## Rh₅Ni₃Nb₄ (No. 6)
SevenNet-0 (machine-learned potential) results
remark: without LO-TO splitting
highest zone-center phonon frequency: 299 cm⁻¹

## Pb3Cd3SSe5 (P3m1)
PET-OMat-S (machine-learned potential) results
formation energy: -0.51 eV per atom

## Ni₇Ta (No. 139)
EAM (force field) results
bulk modulus: 196 GPa

## Ga₅In₂PSb₆ (No. 160), uniaxially strained by +3.6% along [0001]
N12 results
energy relative to the unstrained cell: 10.11 meV/atom
uniaxial stress, positive in tension: 3.122 GPa

## SiO₂ (silicon dioxide) (No. 182), uniaxially strained by -2% along [1-100]
hybrid DFT (HSE06) results
remark: doubtful
hole mass (harmonic mean over directions): 1.608 m_e

## CdPb₅S₃Te₃ (No. 156)
GW (G0W0@r²SCAN) results
onset of strong absorption (10 per μm): 1.669 eV
reflectance at 589 nm: 50.77 %
refractive index at 589 nm: 5.545
extinction coefficient at 589 nm: 1.489
refractive index at 193 nm: 1.187
extinction coefficient at 193 nm: 1.577

## PdCoCaGe₂ (No. 119)
hybrid DFT (HSE06) results
net magnetic moment: 0.34 μB per atom

## PdTiSi (No. 186)
hybrid DFT (HSE06) results
volume: 15.0 Å³ per atom

## Pt₂NbSe₅Te (No. 156)
r²SCAN+SOC results
density of states within about 0.2 eV of the Fermi level: 0.337 states/eV per atom

## PbSiGe₂ (No. 25), (001) plane strained biaxially by -0.75%
DFT (r2SCAN) results
lattice constant a: 4.139 Å
lattice constant b: 4.142 Å
lattice constant c: 12.10 Å
density: 6.093 g/cm³
mean distance to the nearest neighbour: 2.507 Å
shortest distance from Si to its first shell of neighbours: 2.446 Å

## MnMgF₆ (No. 149)
WC results
volume: 11.1 Å³ per atom

## Fe2Pt3Ni7 (C2/m)
optB86b-vdW results
density of states within about 0.4 eV of the Fermi level: 1.148 states/eV per atom
spin polarisation near the Fermi level: -45.74 %
largest spin moment on one atom: 2.933 μB